First-principles data

pseudomorphic W overlayer on bare θ-TaN(0001)-Ta by rev-vdW-DF2 (remark: the same calculation in r2SCAN+rVV10 missed its lab check on wetting) => differential formation energy per atom of monolayer 1, unstrained bulk metal reference (wetting if negative) 0.35 eV, formation energy per atom of monolayer 2 relative to the unstrained bulk metal 0.23 eV, formation energy per atom of monolayer 3 relative to the unstrained bulk metal 0.35 eV, Δγ = (EML/sub − E_sub − N E_bulk)/A 0.76 J/m², binding energy per atom of the first monolayer relative to free atoms (positive = bound) 8.38 eV